Task: estimate the PBEsol+SOC result for Gd1 P1 Pt1 [P-6m2].
Answer: magnetic moment per atom 2.35 μB/atom